Boltzmann equation in r2SCAN predicts that CaMgGe2O6 in C2/c has a share of the lattice thermal conductivity that is tunnelling between modes at 300 K by the Boltzmann equation in r2SCAN of 8.65 %, a ratio of the best direction's lattice thermal conductivity to the worst's at 300 K by the Boltzmann equation in r2SCAN of 1.69, a lattice thermal conductivity in its worst direction at 300 K by the Boltzmann equation in r2SCAN of 4.43 W/(m K), a mean width of the phonons, as a share of their frequency, at 300 K by the Boltzmann equation in r2SCAN of 1.66 % and a mean lattice thermal conductivity at 300 K by the Boltzmann equation in r2SCAN of 5.74 W/(m K).

r2SCAN meta-GGA gives In₂O₆Te in P4₂/mnm a net magnetic moment of 0.0 μB per atom.

r2SCAN meta-GGA predicts that AuGaSr in Imm2 has a calculated band gap of 0.0 eV.

r2SCAN meta-GGA gives Ni3RhZn4 in Pmmm a density of 9.31 g/cm³, an energy above competing phases of 3 meV/atom, a cohesive energy of 3.47 eV/atom and a states at Fermi level of 0.26 per eV per atom.

DD-r2SCANH with spin-orbit coupling gives Ca₄Se₅Zn in R3m an excess of the least direct gap over the band gap by DD-r2SCANH of 0.00 eV.

r2SCAN meta-GGA gives GdLiTe₂ in P3m1 (remark: the magnetic order is undecided) a net magnetic moment of 1.8 μB per atom.

r2SCAN meta-GGA predicts that HfMoTc₂ in Fm-3m has a formation energy of -0.3 eV per atom.

r2SCAN meta-GGA gives Ba₂N in R-3m a net magnetic moment of 0.0 μB per atom.

derived from AMSET without the carriers' screening of phonons (r2SCAN's bands fitted to HSE06's, with spin-orbit coupling), and from the phonons' Boltzmann equation (r2SCAN) gives NbCoSn in F-43m a peak figure of merit with holes at 600 K for the lattice scaled from 300 K of 0.563.

vdW-DF-cx gives Mo₂S₃Te in P3m1 a formation energy of -0.7 eV per atom.

r2SCAN+rVV10 gives AsMgPSi in Cc a volume of 22 Å³ per atom.

r2SCAN+rVV10 predicts that Re₂S₃Se in P-1 has a net magnetic moment of 0.0 μB per atom.